According to r2SCAN, MgScTi6N8 [No. 225] has a density of 5.02 g/cm³, an energy above competing phases of 29 meV/atom, a cohesive energy of 6.37 eV/atom and a states at Fermi level of 0.30 per eV per atom.
At the r2SCAN level, Rb4CuCdSnAs [No. 51] shows a net magnetic moment of 0.00 μB/atom.
At the r2SCAN level, CsRbSnBrCl5 [No. 44] shows a shear modulus of 7 GPa and a Young's modulus of 18 GPa.
At the r2SCAN level, Bi2Nb9O7 [No. 107] (remark: the magnetic order is undecided) shows a lead of parallel spins over the best other order of 1 meV per magnetic atom.
At the r2SCAN level, KSe3 [No. 12] shows a bulk modulus of 14 GPa.
According to r2SCAN, the Zn2PdAuO4 (20-1) surface [No. 10] has a work function of 5.26 eV.
According to r2SCAN, of the electrons alone, at long wavelengths, Li4O(O2) [No. 187] has a birefringence of 0.322 and a refractive index of 1.763.
At the r2SCAN+rVV10 level, the zinc-blende CuCl (110) surface shows an ionization energy of 5.36 eV.